First-principles data

According to PBEsol, Si: silicon with 2 Sn added and 3 Si removed, structure 9069bd has an energy from the start of 0.01 eV.